First-principles data

Formula; Space group; Case; Functional; E_surf [J/m²]
ScTeSe4; C2/m; (110) surface, ending in half a plane of Te over Se; r2SCAN+rVV10; 0.2